Q: What does HSE06 give for a pair made of Al incorporated on the Hf sublattice and La incorporated on the Hf sublattice (Al_Hf–La_Hf) in baddeleyite-type HfO₂ (charge -1, spin 1/2, about C1 symmetry, nucleus: O with 1 Al at 1.87 Å, 1 O at 2.11 Å, 1 Hf at 2.13 Å and 1 La at 2.47 Å, with the most spin) (remark: this charge is never the stable one)?
A: The ¹⁷O A-tensor eigenvalue of smallest magnitude is 8.25 MHz, the principal component of A(¹⁷O) with the second-largest magnitude is 9.07 MHz, the ¹⁷O HFC principal value A_ii (greatest in magnitude) is -226 MHz and the core contribution to the ¹⁷O Fermi contact term is 67.1 MHz.

Task: estimate the r2SCAN+rVV10 result for the band of the antisymmetric C-H stretch of CH3 bonded to Si (6 modes per cell) at the reacting site before the step O-SiMe3* + MoO2Cl2 → O-MoO2Cl* + SiMe3Cl (earlier: SiMe3(NMe2) binds at O-H and loses NMe2 as HNMe2) on hydroxylated α-cristobalite SiO₂(101) (single silanols, 4.9 OH/nm²) (1.6 nm² cell) (remark: such values missed their lab check in r2SCAN+rVV10).
Answer: harmonic vibrational frequency (intensity-weighted average) 3094 cm⁻¹, anharmonic frequency (Morse estimate) 2968 cm⁻¹ and harmonic wavenumber with deuterium substituted for hydrogen 2288 cm⁻¹

Q: What does RPBE on r2SCAN geometries give for Ni-site Zn in amorphous Ni₆₀Nb₄₀ (mean over sites) (remark: the same calculation in r2SCAN missed its lab check; a learned potential made the glass; only 2 sites gave a value; sites were chosen for an easy hop of the host's atom)?
A: The activation energy of the vacancy hop relative to that of Ni itself (difference in barriers minus vacancy binding) is -0.28 eV.

Q: What does r2SCAN+rVV10 give for a single adatom of Ir on a one-layer-thick MoSe₂ sheet?
A: The shortest interatomic distance to Se at the top of the lowest hopping barrier is 2.35 Å, the h_TS of the easiest hop (zero at the clean surface's outermost atom) is 1.66 Å, the atoms-in-molecules (AIM) charge at the saddle point of the minimum-barrier hop is -0.03 e and the magnitude of the adatom's Hirshfeld spin moment at the transition state of the lowest-barrier hop is 0.74 μB.